DFT results

PBEsol with the coupling to phonons predicts that Ba4MgCd3 (Im-3m) has a Sommerfeld coefficient γ of 18.66 mJ/(mol K²).
PBEsol with the coupling to phonons gives tetragonal Hf₂GeAs₃ (P4̄m2, no. 115) a Sommerfeld coefficient γ of 6.76 mJ/(mol K²).